Computed values

[r2SCAN meta-GGA] amorphous InGaZnO4 (cooled at 3 K/ps), O atom (bonded to 1 In, 1 Ga and 2 Zn; 3.71 Å from the defect) at interstitial H (charge -1; as H on metal; nearest metals Zn at 1.7 Å, In at 2.0 Å, Ga at 2.4 Å, Zn at 3.0 Å and Ga at 3.1 Å) (remark: not checked against measurements; a learned potential made the glass; usually not the lowest form at this charge; without the cell's charged background, about 0.2 eV higher per unit of positive charge; with the core hole its sign may differ): initial-state ΔBE(O 1s) vs. the O mean in the defect-free film = -0.25 eV, ΔEB(O 1s, initial state) with respect to the same site in the defect-free cell = -0.30 eV